Formula  Space group  Case  Functional  Remark  Result
SnSSe  P3m1  P3m1 order with 20% unlike pairs  r2SCAN+D3(BJ)  -  volume 24.6 Å³/atom
GeSi6C7  I-4m2  under biaxial strain of -3% in the (100) plane  PBEsol  -  calculated band gap 0.81 eV
cubic AlV2O4  -  starting space group Imma  r2SCAN+rVV10  not the ground state; doubtful: the cell's symmetry or starting geometry may have kept it from a lower structure  formation energy -2.85 eV/atom
ordered Ga1.5Al0.5O3  Cm  ε_[100] = +1.2%, uniaxial  PBEsol  -  volume 10.3 Å³/atom
TaNbO5  Pmc21  under biaxial strain of -1.5% in the (010) plane  r2SCAN  -  calculated smallest direct gap 3.286 eV
Pt3Pd3GeSi2  Amm2  under biaxial strain of -1.2% in the (001) plane  rSCAN  -  density of states within about 0.2 eV of the Fermi level 0.195 states/eV per atom; energy relative to the unstrained cell 1.942 meV/atom; mean in-plane stress, positive in tension -1.647 GPa
V2TaAsS6  Cm  -  HSE06  doubtful: the step to a band edge, which was taken from another method's bands, may not hold here  calculated band gap 0.41 eV
Co2Cu  P-3m1  -  r2SCAN  -  magnetic moment 1.16 μB/atom